compound  space group  system  theory  result
AlGa2P2N  P3m1, no. 156  -  GGA-PBE  calculated density 3.878 g/cm3; mean nearest-neighbour distance 2.171 Å; a-axis length 3.640 Å; c-axis length 9.043 Å; mean N-site bond distance (CN = 4) 2.115 Å
VMoO5  I4mm  -  GGA-PBE  E_form -2.1 eV per atom
RbOH  P2_1/m, no. 11  +1.5% isotropic strain within the (010) plane  DFT-LDA  mean atomic volume 15 Å³/atom
ScLuSi2O7  C2, no. 5  at the lattice parameters of YLuSi2O7  GGA-PBE  mean nearest-neighbour distance 1.763 Å; mean Sc-site bond distance (CN = 6) 2.200 Å